We ran GGA-PBEsol on a (111)-stacked superlattice of MgO and CaO, both in the sodium chloride structure (2:2 cation layers per repeat, no external stress) (remark: not checked against measurements) and found that its energy difference from 0.5 B1 MgO + 0.5 B1 CaO is 159.9 meV per formula unit.